{"compound": "N(CH₃)₃ adsorbed on the (110) facet of Al₃Ta with Al as the terminating layer", "method": "detailed balance with unit sticking on optB88-vdW//rev-vdW-DF2", "remark": "the same calculation in rev-vdW-DF2 missed its lab check on binding energies", "log10 of the thermal desorption rate constant k_des in s⁻¹ at 200 °C": 5.6, "log10 of the thermal desorption rate constant k_des in s⁻¹ at 300 °C": 7.4, "log10 of the thermal desorption rate constant k_des in s⁻¹ at 400 °C": 8.7}
{"compound": "Ir", "space_group": "Fm3̄m", "system": "As substituting for Ir at the (111) coherent twin boundary", "method": "PBEsol on r2SCAN geometries", "remark": "not checked against measurements", "E_seg at the site nearest the fault plane, negative for binding [eV]": -0.167}
{"compound": "the gas-phase dissociative ionization e⁻ + SnHBr3 → SnHBr2 + Br⁺ + 2 e⁻", "method": "ωB97M-V//ωB97X-D3(BJ)", "remark": "not checked against measurements", "thermodynamic threshold (T = 0 K) [eV]": 14.79}
{"compound": "AlN (wurtzite), Mg content 16.7% and Ta content 8.33% of cation sites", "system": "(0001) film at +1% biaxial strain, one quasi-random Al36Mg8Ta4N48 cell, single domain", "method": "LDA", "remark": "the same calculation in r2SCAN+rVV10 missed its lab check", "piezoelectric charge constant d33,f of a clamped film, perpendicular to the film plane [pm/V]": 9.62}
{"compound": "CH3 adsorbed on Al-terminated RuAl(100) precovered with 16.7 O per nm²", "system": "1.07 nm² cell", "method": "optB88-vdW//rev-vdW-DF2", "remark": "the same calculation in rev-vdW-DF2 missed its lab check on clean surfaces; the surface itself rearranges; the layer rearranges into a lower form than its reference; an adsorbed state may be short-lived; the layer has a lower arrangement that the search missed", "adsorption energy, with more negative values meaning stronger binding [eV]": -0.59, "adsorption energy relative to that on the clean surface (positive = destabilized) [eV]": 1.80}
{"compound": "baddeleyite-type HfO₂", "system": "point defect P_O, on the O site with 3 Hf neighbours at a mean 2.08 Å, net spin 1 μB at charge +6 and 0 μB at charge +5, in a metastable form at charge +5", "method": "HSE06", "remark": "it has rearranged away from the named sites; one charge is never the lowest (negative U); an unsure charge correction", "mass-weighted structural difference ΔQ = (Σ m_i ΔR_i²)^½ between charge states +6 and +5 [amu^½ Å]": 6.19, "largest shift in atomic position between the relaxed +6 and +5 charge states [Å]": 0.65}
{"compound": "unsupported (110) nanosheet comprising 4 cationic layers of t-ZrO₂ (P42/nmc)", "system": "indexed on a 3.6 × 3.6 × 5.2 Å cell, bare, held to its symmetry", "method": "r2SCAN+rVV10", "remark": "not checked against measurements; keeps its phase only while its symmetry is held; the k-mesh can miss a band edge", "mean ionization potential (IP) of the top and bottom surfaces [eV]": 7.36, "electron affinity averaged over both surfaces [eV]": 3.87, "calculated bandgap energy (counting any surface states) [eV]": 3.49}
{"compound": "(2×1)-reconstructed Si(100) with one H on every dimer atom after H→I exchange of 1.7 per nm²", "system": "reaction H(surface) + 1/2 I2(g) → I(surface) + 1/2 H2(g), 1.18 nm² cell", "method": "r2SCAN+rVV10", "remark": "this method missed its lab check on metals", "coverage-averaged reaction energy, 0 → this coverage [eV]": -1.01}
{"compound": "rutile TiO₂", "space_group": "P4₂/mnm", "system": "point defect Arᵢ, with the pure elements as reservoirs", "method": "HSE06", "remark": "a lower state may be missing; the guest may have taken a host atom's site; not checked against measurements", "defect formation energy with E_F halfway between the VBM and CBM [eV]": 6.70, "stable charge state q at midgap E_F [e]": 2, "formation energy (charge +2, Fermi level at VBM) [eV]": 3.30}
{"compound": "gas-phase dissociative ionization e⁻ + YCl3(SMe2) → YCl3 + Me2S⁺ + 2 e⁻", "method": "ωB97M-V//ωB97X-D3(BJ)", "remark": "not checked against measurements", "thermodynamic threshold (T = 0 K) [eV]": 9.83}
{"compound": "gas-phase reaction TaF4(OEt) → TaHF4 + MeCHO", "method": "transition-state theory on CCSD(T)//PBE0-D3(BJ)", "remark": "not checked against measurements; the saddle lies below the separated products", "log10 of the high-pressure-limit rate constant in s⁻¹ at 200 °C": -8.7, "log10 of the high-pressure-limit rate constant in s⁻¹ at 300 °C": -4.8, "log10 of the high-pressure-limit rate constant in s⁻¹ at 400 °C": -2.1}
{"compound": "clean TiN(100) surface", "system": "reaction EtSH → SEt* + H* (by S-H scission, with the H going to the surface's N; EtSH = ethanethiol), 1.16 nm² cell, gas at 10 Pa", "method": "transition-state theory on r2SCAN+rVV10", "remark": "this method missed its lab check on sticking probabilities; with estimated vibrations", "log10 of the attempt frequency for reaction from the adsorbed state in s⁻¹ at 250 °C": 13.0, "log10[k(250 °C)/s⁻¹] for the adsorbed precursor state reacting": 11.5}
{"compound": "HCHO(a) → HCO(a) + H(a) on the Si-terminated (110) face of Mo₃Si", "method": "rev-vdW-DF2", "remark": "this method missed its lab check", "energy barrier for the surface reaction from the adsorbed initial state [eV]": 0.58, "transition-state energy referenced to the vapour-phase reactant [eV]": -0.72}
{"compound": "a-InGaZnO (In:Ga:Zn = 1:3:2)", "system": "O atom (bonded to 1 In and 2 Ga at 1.84 to 2.14 Å), defect-free, quenched sample 7", "method": "r²SCAN", "remark": "such values missed their lab check; a learned potential made the glass", "¹⁷O quadrupolar coupling constant C_Q [MHz]": 5.00, "electric field gradient asymmetry parameter": 0.30}
{"compound": "amorphous InGaZnO₄ generated with a cooling rate of 3 K/ps", "system": "O atom (bonded to 1 In, 1 Ga and 1 Zn at 1.84 to 2.10 Å), defect-free, quenched sample 1", "method": "LAK on r2SCAN geometries", "remark": "such values missed their lab check; a learned potential made the glass; the sign means little, as η is near 1", "¹⁷O quadrupolar coupling constant C_Q [MHz]": -3.59}
{"compound": "atomic carbon overlayer on the silicon-terminated (021) face of C49-TiSi₂ (unit cell with a < c < b)", "system": "1.36 nm² cell", "method": "r2SCAN+rVV10//rev-vdW-DF2", "remark": "not checked against measurements", "adsorbate formation energy averaged over the layer, 0.7 nm⁻², with chemical potentials set by CH₄(g) and H₂(g) [eV]": 1.38, "adsorbate formation energy averaged over the layer, 2.2 nm⁻², with chemical potentials set by CH₄(g) and H₂(g) [eV]": 1.37, "adsorbate formation energy averaged over the layer, 3.7 nm⁻², with chemical potentials set by CH₄(g) and H₂(g) [eV]": 1.37, "adsorbate formation energy averaged over the layer, 5.9 nm⁻², with chemical potentials set by CH₄(g) and H₂(g) [eV]": 1.80, "adsorbate formation energy averaged over the layer, 7.4 nm⁻², with chemical potentials set by CH₄(g) and H₂(g) [eV]": 1.91}